First-principles data

compound, space group, case, functional, result
ScSe (scandium selenide), P6_3/mmc, -, r2SCAN meta-GGA, elastic shear modulus 53 GPa; Young's modulus 131 GPa
LaNiH4 (lanthanum nickel hydride), Cmcm, "(110) slab, no spin", r2SCAN meta-GGA, work function Φ 3.69 eV